crystal; symmetry; case; method; result; experimental value
CsBeNbO4; F-43m; -; r2SCAN meta-GGA; "density 3.85 g/cm3; E_compound − E_competing phases 32 meV atom⁻¹; crystal binding energy relative to isolated atoms 5.95 eV atom⁻¹"; -
Li2Be2SiTe5; Imm2; -; HSE06 hybrid DFT; calculated bandgap energy 1.1 eV; -
orthorhombic SnF2; -; -; r2SCAN meta-GGA; "density 4.75 g/cm3; E_compound − E_competing phases -15 meV atom⁻¹; crystal binding energy relative to isolated atoms 4.07 eV atom⁻¹"; "SnF2 (C2/c): cohesive energy = 3.81 eV per atom (heats of formation); SnF2 (monoclinic, C2/c): density = 4.85 g/cm³"
monoclinic CrS; -; -; r2SCAN meta-GGA; "density 4.18 g/cm3; E_compound − E_competing phases 18 meV atom⁻¹; crystal binding energy relative to isolated atoms 4.10 eV atom⁻¹"; "density = 4.14 g/cm³ (monoclinic); CrS (phase not stated): cohesive energy = 4.27 eV per atom (heats of formation)"
barium palladium sulfide (BaPd2S4); P21/m; -; r2SCAN+rVV10; calculated EP at the smallest direct gap 0.00 eV; -
nickel bismuth selenide (NiBi2Se); R-3m; -; GGA-PBEsol; "degree of current spin polarization (negative when minority-spin dominated) 0.0 %; intermediate plasma frequency ωp normalized to the smallest ωp 2.0"; -
AsOBr; P21; -; r2SCAN+rVV10; net magnetic moment μ 0.0 Bohr magnetons per atom; -
WOCl4; I4; -; the Bethe-Salpeter equation (on r2SCAN's bands); "S1 exciton binding energy (BSE) 1.319 eV; energy offset ΔE of the lowest optically bright exciton from the lowest singlet state 195 meV; total oscillator strength f_tot of the first bright exciton 1.99 per nm³; ΔEST 844.1 meV"; -
tetragonal YC2; I4/mmm; -; r2SCAN meta-GGA; "maximum zone-center phonon frequency without the nonanalytic correction 1675 cm^-1; lowest optic-mode frequency ω_opt,min 328 cm^-1; r.m.s. frequency √⟨ω²⟩ of the vibrational modes 633 cm^-1"; -
GeIrSe; P21/c; -; r2SCAN+rVV10; E_form -0.5 eV atom⁻¹; -
BeAs2O6; P-31m; -; r2SCAN meta-GGA; E_form -1.4 eV atom⁻¹; -
yttrium indium sulfide (YInS2); R-3m; -; r2SCAN meta-GGA; mean atomic volume 26 A^3/atom; -
sodium dysprosium titanium oxide (NaDyTi2O6); Pmc21; -; r2SCAN meta-GGA; static dielectric constant ε0 52; -
NaSbTe2; I41/amd; -; r2SCAN+rVV10; mean atomic volume 30 A^3/atom; -
sodium palladium fluoride (Na2PdF); R-3m; -; GGA-PBEsol; intrinsic resistivity at 300 K 13 μΩ cm; -
CuHgSeCl; Pbam; -; r2SCAN+D4; "density 6.71 g/cm3; E_compound − E_competing phases 17 meV atom⁻¹"; CuHgSeCl (orthorhombic): density = 6.67 g/cm³ (X-ray density from lattice parameters, X-ray diffraction)
Ba3PbS4; Pm-3m; -; HSE06 hybrid DFT; "calculated Eg^dir 2.27 eV; density 4.97 g/cm3; E_compound − E_competing phases 20 meV atom⁻¹"; -
ThIr3 intermetallic; Pm-3m; -; r2SCAN meta-GGA; "E_compound − E_competing phases 121 meV atom⁻¹; total density of states (TDOS) at EF 0.58 per eV per atom"; -
BaMg3In2 intermetallic; P6/mmm; -; r2SCAN meta-GGA; mean atomic volume 29 A^3/atom; -
Sn2TaF9; P-3m1; -; HSE06 hybrid DFT; "calculated Eg^dir 5.52 eV; calculated electronic band gap Eg with SOC included 5.43 eV; density 4.24 g/cm3; E_compound − E_competing phases -25 meV atom⁻¹"; -
KOsO3N; Cc; -; r2SCAN meta-GGA; "density 4.65 g/cm3; crystal binding energy relative to isolated atoms 4.77 eV atom⁻¹"; -
hafnium palladium nitride (Hf3PdN); Cmcm; -; r2SCAN+rVV10; "planar-surface αs 45 %; negative of the ratio of the real to the imaginary part of the permittivity at 633 nm 0.01; optical reflectance for 633 nm light 54 %; reflectance difference between polarizations at 633 nm 6 points"; -
Li2MgSe2; P-3m1; -; HSE06 hybrid DFT; calculated bandgap energy 3.8 eV; -
Cs3LiAg2Te3; Pmmn; -; r2SCAN meta-GGA; electronic dielectric constant 5.42; -
Li2CaSiO4; I-42m; -; r2SCAN meta-GGA; "electronic dielectric constant 2.90; frequency of the softest optical mode at the Brillouin-zone center 193 cm^-1; frequency of the highest optical mode at the Γ point (LO–TO splitting included) 1002 cm^-1"; -
CuSeCl7; P1; -; r2SCAN+rVV10; "density 2.87 g/cm3; E_compound − E_competing phases 61 meV atom⁻¹; crystal binding energy relative to isolated atoms 2.30 eV atom⁻¹"; -
RbBrCl4; C2/m; -; an independent-particle absorption spectrum (r2SCAN+rVV10, shifted to HSE06's gap); "optical birefringence at 589 nm 0.776; index of refraction n for 589 nm light 2.02; calculated energy of the absorption threshold above the fundamental gap 0.29 eV"; -
PbBiInS3; P3m1; -; r2SCAN+rVV10; mean atomic volume 26 A^3/atom; -
sodium lead antimonide (NaPbSb); P63mc; -; r2SCAN+rVV10; calculated bandgap energy 0.0 eV; -
ordered BiI0.5Br0.5; C2/m; temperature: 600, bands: hse06, doping: 20; r2SCAN's bands fitted to HSE06's (with spin-orbit coupling); signed HSE06+SOC energy gap of the underlying bands (negative = overlap) 0.03 eV; -
SrCaPb; P63/mmc; -; r2SCAN meta-GGA; E_form -0.7 eV atom⁻¹; -
ordered NaNbTe0.5S1.5; Pm; temperature: 300; Boltzmann equation in PET-MAD, on a structure that the potential relaxed and DFT didn't; "relative weight of the Wigner coherence term in κ_lat at 300 K (BTE with an ML interatomic potential) 2 %; relative contribution of four-phonon processes to the scattering of heat-carrying modes at 300 K, from the Boltzmann transport equation with a machine-learned potential 8 %; phonon mean-free-path at a normalised accumulated thermal conductivity of 0.5 at 300 K (Peierls–Boltzmann equation, ML interatomic potential) 33.7 nm"; -